First-principles data

| Formula | Symmetry | Functional | avg. distance from C to its 4 NNs [angstrom] |
|---|---|---|---|
| SiCO₄ | P1, No. 1 | DFT (PBEsol) | 1.387 |